With PBEsol, we obtain for Ru migration along a Σ3 [1-10](111) symmetric tilt boundary of bcc-Mo (remark: the same calculation in r2SCAN missed its lab check) a segregation energy from the energetically most favorable site in bulk molybdenum (negative if exothermic) of -1.12 eV.